Fr2TlInCl6 (space group Fm-3m, cubic)
functional: r²SCAN+rVV10
average QTAIM charge of Fr: 0.90 e
average QTAIM charge of Tl: 0.76 e
average QTAIM charge of In: 1.73 e
average QTAIM charge of Cl: -0.72 e

C11H10N2O3 (space group P2_1/m, monoclinic)
functional: r²SCAN+rVV10
average QTAIM charge of C: 0.49 e
average QTAIM charge of H: 0.10 e
average QTAIM charge of O: -1.24 e
average QTAIM charge of N: -1.35 e

La6SbSe5 (space group C2/m, monoclinic)
functional: r²SCAN+rVV10
average QTAIM charge of La: 1.55 e
average QTAIM charge of Sb: -1.72 e
average QTAIM charge of Se: -1.52 e

NdP5O14 (space group Pmna, orthorhombic)
functional: r²SCAN
average QTAIM charge of Nd: 2.46 e
average QTAIM charge of P: 3.88 e
average QTAIM charge of O: -1.56 e

half-Heusler ScPtSb (space group F-43m)
functional: r²SCAN
average QTAIM charge of Sc: 1.65 e
average QTAIM charge of Pt: -1.59 e
average QTAIM charge of Sb: -0.06 e

C2H6OSe (space group P-1, triclinic)
functional: r²SCAN+rVV10
average QTAIM charge of C: -0.30 e
average QTAIM charge of H: 0.08 e
average QTAIM charge of O: -1.12 e
average QTAIM charge of Se: 1.24 e

Ti2MnCo9 (space group R3m, rhombohedral)
functional: r²SCAN
average QTAIM charge of Ti: 1.36 e
average QTAIM charge of Mn: 0.53 e
average QTAIM charge of Co: -0.36 e

Ruddlesden–Popper K2SrTa2O7
functional: r²SCAN
average QTAIM charge of K: 0.85 e
average QTAIM charge of Sr: 1.64 e
average QTAIM charge of Ta: 2.99 e
average QTAIM charge of O: -1.33 e

TlPaOBr4 (space group C2/m)
functional: r²SCAN+rVV10
average QTAIM charge of Tl: 0.71 e
average QTAIM charge of Pa: 2.70 e
average QTAIM charge of O: -1.14 e
average QTAIM charge of Br: -0.57 e

Y3SnN (space group Cmcm, orthorhombic)
functional: r²SCAN
average QTAIM charge of Y: 1.39 e
average QTAIM charge of Sn: -2.10 e
average QTAIM charge of N: -2.07 e

Pd14CuGa (space group Amm2)
functional: r²SCAN
average QTAIM charge of Pd: -0.07 e
average QTAIM charge of Cu: 0.27 e
average QTAIM charge of Ga: 0.69 e

Ba2Au5Zn5 (space group Amm2, orthorhombic)
functional: r²SCAN
average QTAIM charge of Ba: 1.33 e
average QTAIM charge of Au: -0.84 e
average QTAIM charge of Zn: 0.30 e

TaNbW2 (space group F-43m)
functional: r²SCAN
average QTAIM charge of Ta: 0.48 e
average QTAIM charge of Nb: 0.56 e
average QTAIM charge of W: -0.52 e

GeAsSe (space group Pnna, orthorhombic)
functional: r²SCAN+rVV10
average QTAIM charge of Ge: 0.71 e
average QTAIM charge of As: -0.15 e
average QTAIM charge of Se: -0.55 e

Rb(N2)(N3) (space group Pmmn)
functional: r²SCAN+rVV10
average QTAIM charge of Rb: 0.89 e
average QTAIM charge of N: -0.18 e

Sc4NiSi8 (space group Pmm2, orthorhombic)
functional: r²SCAN
average QTAIM charge of Sc: 1.51 e
average QTAIM charge of Ni: -1.20 e
average QTAIM charge of Si: -0.61 e

Zr2Co15Ni2 (space group R-3m, rhombohedral)
functional: r²SCAN
average QTAIM charge of Zr: 1.71 e
average QTAIM charge of Co: -0.20 e
average QTAIM charge of Ni: -0.23 e

FeRhPdPt (space group I-4m2)
functional: r²SCAN
average QTAIM charge of Fe: 0.86 e
average QTAIM charge of Rh: -0.09 e
average QTAIM charge of Pd: -0.19 e
average QTAIM charge of Pt: -0.58 e

KY2CuS4 (space group Cmcm)
functional: r²SCAN
average QTAIM charge of K: 0.83 e
average QTAIM charge of Y: 2.02 e
average QTAIM charge of Cu: 0.44 e
average QTAIM charge of S: -1.33 e

cubanite (CuFe2S3) (space group Pnma, orthorhombic)
functional: r²SCAN
average QTAIM charge of Cu: 0.60 e
average QTAIM charge of Fe: 1.09 e
average QTAIM charge of S: -0.93 e

Sm2ReC2 (space group Pnma, orthorhombic)
functional: r²SCAN
average QTAIM charge of Sm: 1.55 e
average QTAIM charge of Re: 0.15 e
average QTAIM charge of C: -1.63 e

Mg3GeI8 (space group R-3m, rhombohedral)
functional: r²SCAN+rVV10
average QTAIM charge of Mg: 1.68 e
average QTAIM charge of Ge: 0.75 e
average QTAIM charge of I: -0.72 e

Cs2TeO2F4 (space group C2/m, monoclinic)
functional: r²SCAN
average QTAIM charge of Cs: 0.93 e
average QTAIM charge of Te: 3.50 e
average QTAIM charge of O: -1.17 e
average QTAIM charge of F: -0.75 e

CeZr2MoO8 (space group Cmmm, orthorhombic)
functional: r²SCAN+U
average QTAIM charge of Ce: 2.43 e
average QTAIM charge of Zr: 2.69 e
average QTAIM charge of Mo: 2.42 e
average QTAIM charge of O: -1.28 e